Computed values

InGaZnO4 with an amorphous structure, O atom (bonded to 1 In, 1 Ga and 1 Zn; 2.70 Å from the defect) at an O vacancy holding one H (charge +1; as H on metal; the missing O was bonded to 2 Ga and 1 Zn; nearest metals Zn at 2.2 Å, Ga at 2.2 Å, Ga at 2.4 Å, Zn at 2.8 Å and Ga at 3.2 Å) | HSE06 on r2SCAN geometries (remark: such values missed their lab check; a learned potential made the glass) | oxygen-17 quadrupolar coupling C_Q: 4.55 MHz